Within DFT-HSE06, Al on Ga's site next to a vacancy of Ga in wurtzite GaN (space group P63mc) (charge 0, spin 3/2, about Cs symmetry, nucleus: Ga with 4 N at 1.92 to 1.96 Å, 1.92 Å from the atom with the most spin, mean of 2 alike, the lower in isotropic coupling's size of 2 such) (remark: the isotropic part lacks core polarization) is found to have an isotropic ⁶⁹Ga hyperfine coupling a of -30.7 MHz and an axial ⁶⁹Ga hyperfine coupling b (A∥ = a + 2b) of -0.35 MHz.